Computed values

According to DFT (r2SCAN), the (001) surface of SmHgW2O8 (P-1) has a surface energy σ of 0.45 J m-2.

At the an independent-particle absorption spectrum (r²SCAN+D4, shifted to HSE06's gap) level, GaGeSe (R-3m) shows a theoretical absorption onset relative to the band gap of 0.12 eV, a double refraction for 589 nm light of 0.022 and a refractive index n (λ = 589 nm) of 3.31.

According to DFT (r2SCAN), O4Sr3Y (Pm-3m, #221) has a net magnetization of 0.00 μ_B/atom.

At the Boltzmann equation in the hybrid HSE06 level, O12SiW4 (C2/c, #15) (temperature: 300) (remark: without scattering by spins, k-mesh untested) shows a direction-averaged lattice thermal conductivity κ_lat at 300 K from the HSE06 phonon BTE of 2.37 W m-1 K-1, a lattice thermal conductivity along the least conductive direction at 300 K (BTE, HSE06) of 2.19 W m-1 K-1 and a κph anisotropy ratio (max/min, 300 K, HSE06-BTE) of 1.15.